DFT results

Q: What does ωB97M-V/C-PCM//B3LYP-D4 give for OH⁻-mediated scission of the Si–Sb bond in SiF3–SbH2 in water (Si:Sb cluster model) (associative pathway, 3 additional explicit waters, etchant concentration 1 mol/L) (remark: this method missed its lab check; in ωB97M-V/SMD it lies below a neighboring minimum, so is no barrier from that side)?
A: The ΔG(separated reactants → H-transfer TS3) at 25 °C is -69.6 kJ/mol.

Task: estimate the LAK ΔSCF on r2SCAN geometries result for a Ga atom (neighbours O at 1.87, 1.91, 1.96 and 2.24 Å; H at 1.64 Å; nearest metal Ga at 2.81 Å; 1.64 Å from the defect) at an O vacancy holding one H (charge +1; as H on metal; the missing O was bonded to 2 In and 2 Ga; nearest metals Ga at 1.8 Å, In at 2.2 Å, Ga at 2.3 Å, In at 2.4 Å and Ga at 3.4 Å) in In-Ga-O in the amorphous phase (In:Ga at. ratio 2:1) (remark: not checked against measurements; a learned potential made the glass; the structure isn't a minimum in HSE06; without the cell's charged background, about 0.2 eV higher per unit of positive charge).
Answer: EB(Ga 2p) − ⟨EB(Ga 2p, defect-free film)⟩ 0.16 eV

Task: estimate the RPBE//r2SCAN+rVV10 result for the reaction Br* + H* → HBr(g) (recombinative desorption) at two neighbouring top atoms (Si-Br and Si-H) on silicon (111) passivated with hydrogen except at the sites involved (cell area 1.15 nm²) (remark: not checked against measurements).
Answer: E(separated products) − E(initial state) 2.81 eV, ΔEr to the adsorbed state, before desorption 2.88 eV and desorption energy E_des of the gaseous product -0.07 eV

Task: estimate the rev-vdW-DF2 result for SiH2I2 adsorbed on the mixed cobalt/silicon-terminated (100) face of CoSi already covered with 8.5 chlorine atoms per square nanometer (supercell area of 1.17 nm²) (remark: this method missed its lab check on clean surfaces; the surface itself rearranges; it may split as it lands).
Answer: adsorption energy ΔE_ads (exothermic negative) -0.41 eV